- Si-on-C substitutional center near the interface of SiO2 with the polar basal planes of 4H-SiC, in 4H-SiC at a depth of 1.1 Å from its Si-face (0001) interface with SiO2 (no. 1), 4 Si in the site's first shell: TASK (remark: one site in one model; shallow levels aren't counted) energetically favoured defect charge q throughout the energy gap of 4H-SiC 0.00 e